First-principles data

Formula; Functional; Remark; Result
cubic RuAl(111)/ε-GaSe(0001) interface; r2SCAN+rVV10; this method failed a lab check: work of separation; work of separation W_sep 0.972 J m-2
β-BaCu4S3(011)/cubic GaAs(110) interface; r2SCAN+rVV10; -; "work of separation W_sep 0.866 J m-2; shortest interfacial contact distance 2.30 Å; interface dipole (ID) -0.216 eV"
L10 MnPt(001)/orthorhombic Bi2TeO5(100) interface; r2SCAN+rVV10; this method failed a lab check: work of separation; work of separation W_sep 1.99 J m-2
fcc Ag(100)/rhombohedral InSe(0001) interface; r2SCAN+rVV10; this method failed a lab check: work of separation; work of separation W_sep 0.591 J m-2
P63/mmc Tl(0001) on Fm-3m Ac(111); r2SCAN+rVV10; -; "work of separation W_sep 1.47 J m-2; shortest interfacial contact distance 3.33 Å; ΔΦ (Tl relative to Ac) 0.548 eV"
bcc Ta(111)/rhombohedral RbTmS2(0001) interface, lattice match 2; r2SCAN+rVV10; this method failed a lab check: work of separation; work of separation W_sep 0.310 J m-2
zinc-blende ZnTe(110)/cubic Cu3TaS4(110) interface; r2SCAN+rVV10; -; "work of separation W_sep 0.567 J m-2; shortest interfacial contact distance 2.34 Å; interface dipole (ID) -0.686 eV"
fcc Ag(111)/tetragonal Nb5Ge3(110) interface, lattice match 2; r2SCAN+rVV10; -; "work of separation W_sep 2.60 J m-2; shortest interfacial contact distance 2.76 Å; ΔΦ (Ag relative to Nb5Ge3) 0.542 eV"
monoclinic NdSe2(100)/hexagonal MoTe2(0001) interface; r2SCAN+rVV10; -; "work of separation W_sep 0.302 J m-2; shortest interfacial contact distance 3.73 Å; interface dipole (ID) 0.103 eV"
cubic RuAl(110)/β-SiB3(100) interface, lattice match 2; r2SCAN+rVV10; this method failed a lab check: work of separation; work of separation W_sep 3.77 J m-2
rhombohedral PdCoO2(0001)/orthorhombic TiSi(001) interface; r2SCAN+rVV10; -; "work of separation W_sep 4.92 J m-2; shortest interfacial contact distance 2.28 Å; ΔΦ (PdCoO2 relative to TiSi) 0.613 eV"
cubic SiGe(110)/hexagonal WS2(0001) interface; r2SCAN+rVV10; -; "work of separation W_sep 0.270 J m-2; shortest interfacial contact distance 3.27 Å; interface dipole (ID) -0.00545 eV"
AlB2-type YSi2(11-20)/hexagonal NbAu2(10-10) interface, lattice match 4; r2SCAN+rVV10; -; "work of separation W_sep 3.00 J m-2; shortest interfacial contact distance 2.42 Å; ΔΦ (YSi2 relative to NbAu2) -0.213 eV"
Im-3m K(111) on Fm-3m Cs2GeF6(111), fit 2; r2SCAN+rVV10; this method failed a lab check: work of separation; work of separation W_sep 0.148 J m-2
Ruddlesden-Popper Ba2ZrS4(001)/rhombohedral Al2O3(01-12) interface; r2SCAN+rVV10; -; "work of separation W_sep 1.10 J m-2; shortest interfacial contact distance 2.48 Å; interface dipole (ID) -1.14 eV"
cubic MgTe2(110)/cubic Rb2SnCl6(110) interface, lattice match 2; r2SCAN+rVV10; -; "work of separation W_sep 0.267 J m-2; shortest interfacial contact distance 2.32 Å; interface dipole (ID) -0.381 eV"
cubic BaZrO3(110)/tetragonal CdGeAs2(101) interface; r2SCAN+rVV10; -; "work of separation W_sep 0.663 J m-2; shortest interfacial contact distance 2.19 Å; interface dipole (ID) -0.574 eV"
P4/nmm NaMgAs(001) on R-3m CuFeO2(01-12); r2SCAN+rVV10; -; "work of separation W_sep 0.579 J m-2; shortest interfacial contact distance 2.40 Å; interface dipole (ID) -1.94 eV"
tetragonal BaTe3(100)/fluorite CaF2(111) interface; r2SCAN+rVV10; -; "work of separation W_sep 0.161 J m-2; shortest interfacial contact distance 2.88 Å; interface dipole (ID) 0.0336 eV"
Pnma PbCl2(001) on P42/n Ag4SiO4(101); r2SCAN+rVV10; -; "work of separation W_sep 0.782 J m-2; shortest interfacial contact distance 2.33 Å; interface dipole (ID) -0.405 eV"
fluorite-type PrH2(111)/rhombohedral SnSb2Te4(0001) interface; r2SCAN+rVV10; this method failed a lab check: work of separation; work of separation W_sep 1.10 J m-2
tetragonal Bi2O2Se(112)/tetragonal AlGaAs2(100) [zincblende (110)] interface, lattice match 2; r2SCAN+rVV10; -; "work of separation W_sep 0.994 J m-2; shortest interfacial contact distance 1.75 Å; interface dipole (ID) -1.11 eV"
bcc Li(111)/orthorhombic FeAl3Si2(110) interface, lattice match 2; r2SCAN+rVV10; -; "work of separation W_sep 1.91 J m-2; shortest interfacial contact distance 2.39 Å; ΔΦ (Li relative to FeAl3Si2) -1.45 eV"
Fm-3m ScS(100) on Fm-3m Au(111), fit 3; r2SCAN+rVV10; -; "work of separation W_sep 1.67 J m-2; shortest interfacial contact distance 2.68 Å; ΔΦ (ScS relative to Au) -2.49 eV"
rhombohedral MgTiO3(0001)/trigonal MgBr2(0001) interface; r2SCAN+rVV10; -; "work of separation W_sep 0.303 J m-2; shortest interfacial contact distance 2.72 Å; interface dipole (ID) -0.524 eV"
fcc Rh(100)/tetragonal Pd4S(100) interface; r2SCAN+rVV10; -; "work of separation W_sep 4.06 J m-2; shortest interfacial contact distance 2.61 Å; ΔΦ (Rh relative to Pd4S) 0.302 eV"
bcc Li(111)/cubic SrHg(111) interface, lattice match 4; r2SCAN+rVV10; -; "work of separation W_sep 1.29 J m-2; shortest interfacial contact distance 2.63 Å; ΔΦ (Li relative to SrHg) -0.139 eV"
TiSi2(010) [Cmcm]/cubic RuGe(100) interface; r2SCAN+rVV10; this method failed a lab check: work of separation; work of separation W_sep 3.60 J m-2
cubic K2Se(111)/monoclinic Y2Si2O7(010) interface; r2SCAN+rVV10; -; "work of separation W_sep 0.880 J m-2; shortest interfacial contact distance 2.45 Å; interface dipole (ID) -0.723 eV"
I4/mmm Ba2ZnN2(110) on F-43m AlSb(110); r2SCAN+rVV10; -; "work of separation W_sep 0.973 J m-2; shortest interfacial contact distance 1.86 Å; interface dipole (ID) -2.32 eV"
hexagonal Mg(0001)/rhombohedral LiPb(10-11) interface; r2SCAN+rVV10; -; "work of separation W_sep 1.13 J m-2; shortest interfacial contact distance 2.90 Å; ΔΦ (Mg relative to LiPb) -0.160 eV"
cubic CuI(110)/monoclinic Ga2O3(100) interface, lattice match 2; r2SCAN+rVV10; -; "work of separation W_sep 0.145 J m-2; shortest interfacial contact distance 2.03 Å; interface dipole (ID) 0.716 eV"